DFT-r2SCAN gives InGaSb2 (P-4m2) a ΔEf of 0.05 eV per atom.
DFT (LDA) gives Mg2PbZnS4 (Pm) a ΔEf of -1.01 eV per atom.
GAM gives GeAt2 (P63mc) (remark: doubtful: it includes the strain energy of another functional's geometry) a ΔEf of -0.43 eV per atom.
TM predicts that YIn4 (P21/m) (remark: doubtful: it includes the strain energy of another functional's geometry) has a ΔEf of -0.36 eV per atom.
SevenNet-0 (machine-learned potential) gives Fe3Pd3Co2 (Pmmm) (remark: doubtful: it relaxed to a cell whose proportions differ from the given one's by over 8%) a ΔEf of 0.04 eV per atom.
LAK gives Mg3Sc2O6 (R3m) (remark: doubtful: it includes the strain energy of another functional's geometry) a ΔEf of -3.31 eV per atom.
SevenNet-0+D3(BJ) (machine-learned potential) predicts that AgAlSe2O8 (C2/m) has a ΔEf of -1.11 eV per atom.
DFT-PBEsol gives TiNi4Si5 (P4/mmm) a ΔEf of -0.44 eV per atom.
DFT-PBEsol predicts that LiYPo2 (R-3m) has a ΔEf of -1.04 eV per atom.
DFT-HSE06 gives NiCu6Ge (P-6m2) (remark: doubtful: it includes the strain energy of another functional's geometry) a ΔEf of 0.02 eV per atom.
DFT-r2SCAN gives Cr6O (P-31m) (remark: doubtful: the reference from which the result counts may be unsound) a ΔEf of 0.15 eV per atom.
DFT-HSE06 predicts that LaLuSb2 (P4/mmm) (remark: doubtful: it includes the strain energy of another functional's geometry) has a ΔEf of -1.32 eV per atom.
DFT-PBEsol gives Zr5In2Cd (I4/mmm) a ΔEf of -0.25 eV per atom.
r²SCAN-L gives CoAu3Ni3 (Imm2) (remark: doubtful: it includes the strain energy of another functional's geometry) a ΔEf of 0.16 eV per atom.
DFT (LDA) gives HfWSi (P-62m) (remark: doubtful: it includes the strain energy of another functional's geometry) a ΔEf of -0.55 eV per atom.
DFT-PBEsol predicts that Sr2AgBi (Pm-3m) has a ΔEf of -0.56 eV per atom.
r²SCAN+D3(BJ)-ATM predicts that C13H10N4Te5 (C2) has a ΔEf of 0.13 eV per atom.
r²SCAN+rVV10 predicts that Ru2Mo2Si3Ge (P4mm) has a ΔEf of -0.27 eV per atom.
DFT-r2SCAN predicts that InAl3As2Bi2 (P3m1) has a ΔEf of -0.19 eV per atom.
DFT-PBEsol predicts that Pb4ZnS3Se2 (I4mm) has a ΔEf of -0.48 eV per atom.
LAK predicts that AgSn2Te3 (Immm) (remark: doubtful: it includes the strain energy of another functional's geometry) has a ΔEf of -0.09 eV per atom.
DFT (LDA) predicts that Rb2MnCl4 (I4/mmm) has a ΔEf of -1.69 eV per atom.
DFT (LDA) gives Fe5GaPb2 (I4/mmm) a ΔEf of 0.45 eV per atom.
vdW-DF2 gives YSc2SnC (P4/mmm) a ΔEf of -0.73 eV per atom.